Q: What does DFT-r2SCAN give for hexagonal MgPo (11-20) (space group P63mc, No. 186)?
A: The surface energy is 0.27 J/m2.

Task: estimate the DFT-r2SCAN result for hexagonal NbWFe4 (11-20) (space group P63mc, No. 186).
Answer: surface energy 2.83 J/m2

Q: What does DFT-r2SCAN give for rhombohedral ZnPdF6 (01-15) (space group R-3, No. 148)?
A: The surface energy is 0.61 J/m2.

Task: estimate the DFT-r2SCAN result for the (001) surface of KBe4P3 (space group P4/mmm) (remark: may be polar).
Answer: surface energy 1.19 J/m2

Q: What does DFT-r2SCAN give for cubic Ta24Os5Au3 (110) (space group Im-3, No. 204)?
A: The surface energy is 3.13 J/m2.

Task: estimate the r2SCAN+U result for tetragonal Al2VO4 (103) (space group P4122, No. 91) (remark: may be polar).
Answer: surface energy 1.98 J/m2

Task: estimate the DFT-r2SCAN result for cubic HfCoNi4 (100) (space group F-43m, No. 216).
Answer: surface energy 2.46 J/m2

Task: estimate the DFT-r2SCAN result for tetragonal LuCr2Zn4 (001) (space group I4/mmm, No. 139).
Answer: surface energy 1.66 J/m2

Q: What does r2SCAN+rVV10 give for tetragonal Cs2SrCdI6 (110) (space group I4/m, No. 87)?
A: The surface energy is 0.21 J/m2.

Task: estimate the DFT-r2SCAN result for the (112) surface of TiVMnC (space group I4mm).
Answer: surface energy 2.68 J/m2

Q: What does r2SCAN+rVV10 give for monoclinic Tc2SBr2Cl4 (20-1) (space group C2/m, No. 12)?
A: The surface energy is 0.19 J/m2.

Task: estimate the DFT-r2SCAN result for the (20-23) surface of Sc2Hf2Fe5Co3 (space group P-6m2).
Answer: surface energy 2.39 J/m2